DFT results

r²SCAN predicts that InSiO₃ [#162] has a net magnetization of 0.0 μ_B/atom.
r2SCAN+rVV10 gives Y₄GeTe₃ [#65] a net magnetization of 0.0 μ_B/atom.
r²SCAN gives ReMnIr6 [P4/mmm] a net magnetization of 0.0 μ_B/atom.
HSE06 gives La₆WO₁₂ [#148] a net magnetization of 0.0 μ_B/atom.